r2SCAN gives Sc2MgRh3 in P-3m1 a width of hyperbolic range of 0.00 eV and a mean interband ε2 from 800 to 2500 nm of 39.
r2SCAN gives orthorhombic Ba4CaMg3 in Pmmm a width of hyperbolic range of 0.00 eV and a mean interband ε2 from 800 to 2500 nm of 28.